[r²SCAN+D3(BJ)] Mg2BiN3 (Cmc21) (remark: doubtful): relative permittivity εr (electronic contribution, averaged over directions) = 6.560, static refractive index n(0) averaged over directions = 2.561
[r²SCAN+D4] LiCdInSe3 (Cm), +1.2% biaxial strain in the (001) plane: relative permittivity εr (electronic contribution, averaged over directions) = 5.747, static refractive index n(0) averaged over directions = 2.397
[r²SCAN+D4] zinc-blende gallium(III) nitride: relative permittivity εr (electronic contribution, averaged over directions) = 5.454, static refractive index n(0) averaged over directions = 2.335, ne − no = 0.000; vs experimental value: electronic permittivity 5.35 (zinc blende, single crystal, 300 K), refractive index 2.3 (zinc blende, infrared)
[r2SCAN] Ba3SrTaNbO9 (P3m1): relative permittivity εr (electronic contribution, averaged over directions) = 4.162, static refractive index n(0) averaged over directions = 2.040, ne − no = -0.068
[r2SCAN] RaSrPd2O6 (P3m1): relative permittivity εr (electronic contribution, averaged over directions) = 5.207, static refractive index n(0) averaged over directions = 2.282
[PBEsol] Li2MgPbSe3S (P1) (remark: doubtful): relative permittivity εr (electronic contribution, averaged over directions) = 6.866, static refractive index n(0) averaged over directions = 2.620
[r2SCAN] ordered Ga2Se0.5S0.5Te2 (P1): relative permittivity εr (electronic contribution, averaged over directions) = 7.728, static refractive index n(0) averaged over directions = 2.780
[PBEsol] Ga2SiSe (I-42d), +0.5% biaxial strain in the (100) plane (remark: doubtful): relative permittivity εr (electronic contribution, averaged over directions) = 13.30, static refractive index n(0) averaged over directions = 3.647
[AK13] NaAg3ZrSe4 (P-43m): relative permittivity εr (electronic contribution, averaged over directions) = 4.604, static refractive index n(0) averaged over directions = 2.146, ne − no = 0.000
[PBEsol] YCuS2 (P2/m) (remark: doubtful): relative permittivity εr (electronic contribution, averaged over directions) = 8.950, static refractive index n(0) averaged over directions = 2.992
[PBEsol] K3Tl2InI6 (Cm): relative permittivity εr (electronic contribution, averaged over directions) = 4.241, static refractive index n(0) averaged over directions = 2.059
[PBEsol] Ca2AlVO6 (Fm-3m) (remark: doubtful): relative permittivity εr (electronic contribution, averaged over directions) = 6.529, static refractive index n(0) averaged over directions = 2.555
[r²SCAN+D3(BJ)] ZnS (P63mc), at 10 GPa: relative permittivity εr (electronic contribution, averaged over directions) = 5.481, static refractive index n(0) averaged over directions = 2.341, ne − no = 0.004; vs experimental value: ZnS (phase not stated) at ambient pressure: electronic permittivity 5, refractive index 2.3 (visible spectrum); ZnS (wurtzite, P63mc) at ambient pressure: size of the birefringence 0.004 (single crystal, at 1400 nm)
[PBEsol] LaLuCu2O2Se2 (P4mm), -2.4% axial strain in the [100] direction (remark: doubtful): relative permittivity εr (electronic contribution, averaged over directions) = 8.584, static refractive index n(0) averaged over directions = 2.930
[r2SCAN] GaBr2I (P6_3/mmc): relative permittivity εr (electronic contribution, averaged over directions) = 4.750, static refractive index n(0) averaged over directions = 2.179
[r²SCAN+D3(BJ)] Ba2CdO3 (C2/c), lattice fixed to that of Ba2ZnO3: relative permittivity εr (electronic contribution, averaged over directions) = 4.281, static refractive index n(0) averaged over directions = 2.069
[PBEsol] ordered ThNBr0.5Cl0.5 (P4mm): relative permittivity εr (electronic contribution, averaged over directions) = 6.355, static refractive index n(0) averaged over directions = 2.521, ne − no = -0.171
[PBEsol] K4Na2Li2Te3Se (Fmm2): relative permittivity εr (electronic contribution, averaged over directions) = 4.349, static refractive index n(0) averaged over directions = 2.086
[PBEsol] TiAuGa (F-43m) (remark: doubtful): relative permittivity εr (electronic contribution, averaged over directions) = 24.65, static refractive index n(0) averaged over directions = 4.964
[LDA] ordered MgSn0.5Ge0.5P2 (I-4): relative permittivity εr (electronic contribution, averaged over directions) = 9.667, static refractive index n(0) averaged over directions = 3.109
[PBEsol] SrCaMgPAs (Cmc2_1) (remark: doubtful): relative permittivity εr (electronic contribution, averaged over directions) = 8.667, static refractive index n(0) averaged over directions = 2.944
[PBEsol] Rb2KInI3Br (Pm): relative permittivity εr (electronic contribution, averaged over directions) = 3.524, static refractive index n(0) averaged over directions = 1.877
[PBEsol] Li2CuPS4 (I-4): relative permittivity εr (electronic contribution, averaged over directions) = 5.806, static refractive index n(0) averaged over directions = 2.409, ne − no = 0.150
[LDA] MgCuVO4 (Cmcm): relative permittivity εr (electronic contribution, averaged over directions) = 5.839, static refractive index n(0) averaged over directions = 2.416
[r2SCAN] SrGa2Te4 (I422) (remark: doubtful): relative permittivity εr (electronic contribution, averaged over directions) = 8.045, static refractive index n(0) averaged over directions = 2.836
[HLE16] GaClBrI (P2_1/m): relative permittivity εr (electronic contribution, averaged over directions) = 2.378, static refractive index n(0) averaged over directions = 1.542
[PBEsol] KTlIn2Cl4 (P2/m): relative permittivity εr (electronic contribution, averaged over directions) = 4.412, static refractive index n(0) averaged over directions = 2.101
[PBEsol] KAgTe (P4/nmm) (remark: doubtful): relative permittivity εr (electronic contribution, averaged over directions) = 7.346, static refractive index n(0) averaged over directions = 2.710
[PBEsol] silicon mononitride (Pnnm): relative permittivity εr (electronic contribution, averaged over directions) = 5.351, static refractive index n(0) averaged over directions = 2.313; vs experimental value: SiN (phase not stated): refractive index 2.2 (at 1550 nm, LPCVD film, nominal composition)
[PBEsol] MgZn2STe2 (Imm2) (remark: doubtful): relative permittivity εr (electronic contribution, averaged over directions) = 7.195, static refractive index n(0) averaged over directions = 2.682
[r2SCAN] baddeleyite-type TaNO: relative permittivity εr (electronic contribution, averaged over directions) = 7.896, static refractive index n(0) averaged over directions = 2.810
[SG4] half-Heusler ZrNiGe (F-43m) (remark: doubtful): relative permittivity εr (electronic contribution, averaged over directions) = 20.61, static refractive index n(0) averaged over directions = 4.540